Calculated properties

r²SCAN + spin-orbit coupling gives holes in the valence band of Sr₂Ca(BO₃)₂ [C2/m] a Seebeck coefficient at 600 K (doping 1e+18 per cm³) of 717 μV/K, a Seebeck coefficient at 600 K (doping 1e+19 per cm³) of 519 μV/K, a Seebeck coefficient at 600 K (doping 1e+20 per cm³) of 322 μV/K and a Seebeck coefficient at 600 K (doping 1e+21 per cm³) of 140 μV/K.

r²SCAN + spin-orbit coupling gives mobile electrons in W₃MoTe₈ [P6̄m2] (remark: The undoped crystal's own electrons and holes change the coefficient by 10 μV/K or more up to 10¹⁸ per cm³ at 600 K and up to 10¹⁹ at 900 K, and the second set's often at heavier doping and lower temperature too. Those values hang on the gap, and on giving electrons and holes the same relaxation time. r2SCAN usually makes a gap too narrow) a Seebeck coefficient at 600 K (doping 1e+18 per cm³) of -643 μV/K, a Seebeck coefficient at 600 K (doping 1e+19 per cm³) of -472 μV/K, a Seebeck coefficient at 600 K (doping 1e+20 per cm³) of -280 μV/K and a Seebeck coefficient at 600 K (doping 1e+21 per cm³) of -118 μV/K.

HSE06 + spin-orbit coupling predicts that mobile electrons in α-AgSbS₂ [C2/c] has a Seebeck coefficient at 600 K (doping 1e+18 per cm³) of -607 μV/K, a Seebeck coefficient at 600 K (doping 1e+19 per cm³) of -409 μV/K, a Seebeck coefficient at 600 K (doping 1e+20 per cm³) of -216 μV/K and a Seebeck coefficient at 600 K (doping 1e+21 per cm³) of -49 μV/K.

r²SCAN + spin-orbit coupling predicts that mobile electrons in TaPtAl [F4̄3m] (remark: The undoped crystal's own electrons and holes change the coefficient by 10 μV/K or more up to 10¹⁹ per cm³ at 900 K, and the second set's often at heavier doping and lower temperature too. Those values hang on the gap, and on giving electrons and holes the same relaxation time. HSE06 gives these bands a gap of 1.12 eV) has a Seebeck coefficient at 600 K (doping 1e+18 per cm³) of -505 μV/K, a Seebeck coefficient at 600 K (doping 1e+19 per cm³) of -316 μV/K, a Seebeck coefficient at 600 K (doping 1e+20 per cm³) of -142 μV/K and a Seebeck coefficient at 600 K (doping 1e+21 per cm³) of -46 μV/K.